First-principles data

## monoclinic Ti$_{4}$TaV (space group C2/m, no. 12), (001) face
DFT-r2SCAN results
vacuum work function: 3.65 eV

## MgCdSe2 (space group P-4m2)
r²SCANh results
calculated VBM–CBM gap: 2.59 eV